[DFT-HSE06] trigonal Ge1 S1 Se1 (P3m1), 2D sheet, N = 3 layers (remark: doubtful: the step to a band edge, which was taken from another method's bands, may not hold here): ionization potential (IP) = 6.42 eV
[DFT-r2SCAN] trigonal ordered InP0.5Sb0.5(11-20) surface (P3m1), 8.9 Å slab: ionization potential (IP) = 5.16 eV
[HSE06@PBE] wurtzite ZnSe (P63mc), (10-10) surface, 13.8 Å film: ionization potential (IP) = 6.32 eV; vs measured: ZnSe (F-43m): ionisation energy = 6.7 eV (sum of band gap and electron affinity)
[DFT-PBE] In5N4As (Imm2), (100) surface, 3.7 Å film: ionization potential (IP) = 5.23 eV
[DFT-r2SCAN] rhombohedral C2 Si1 W1(11-20) surface (R3m), 6.2 Å slab: ionization potential (IP) = 4.76 eV
[DFT-PBE] In6 S1 Se2 Te3, 2D sheet (remark: doubtful): ionization potential (IP) = 5.58 eV
[DFT-PBE] InGaN2 (Pmc21), (010) surface, 5.9 Å film: ionization potential (IP) = 5.14 eV
[PBE+D3] monoclinic ordered Ga0.6Al0.4As(010) surface (Cm), 8.1 Å slab: ionization potential (IP) = 5.02 eV
[DFT-PBEsol] Ga2In3As5 (R3m), (11-20) surface, 4.2 Å film: ionization potential (IP) = 5.18 eV
[DFT-PBEsol] rhombohedral Al1 As1 Ga1 N1(11-20) surface (R3m), 3.5 Å slab: ionization potential (IP) = 5.50 eV
[DFT-PBE] orthorhombic HfO2 (hafnium oxide) (Pbca), (001) slab, 5.1 Å slab: ionization potential (IP) = 7.27 eV
[DFT-PBE] Pb4SnSe3Te2 (R3m), (11-20) surface, 4.5 Å film: ionization potential (IP) = 4.80 eV